First-principles data

V_Si near the Al$_{2}$O$_{3}$/Si(001) interface, 4-fold Si-coordinated site in Si, 4.6 Å away from interface 1, where the upper Si(001) face meets Al$_{2}$O$_{3}$ | TASK (remark: one site in one model; a metastable level in HSE06; the defect moves or rebonds away from this site; a nearby site is lower; a lower state of another sort isn't counted; includes a wider rearrangement of the stack; not converged with the cell's size; the same calculation in HSE06 missed its lab check) | ε(-1/-2) − E$_{VBM}$, Si 0.75 eV